At the a mean-field microkinetic model on r²SCAN+rVV10//rev-vdW-DF2 (worse than guessing on published processes) level, plasma-free ALD of Ir metal on Ir(111) by successive pulses of IrCl(CO)3, O3 and H2 (doses: 10 Pa for 2 s then 100 Pa for 10 s then 100 Pa for 10 s, with 5 s purges) (remark: this model missed its lab check; the model has no sink for the precursor's carbon, so any that stays limits growth; unlimited, CVD-like growth from an endless supply of gas) shows a net Ir growth per cycle at 400 °C of 200 atoms/nm².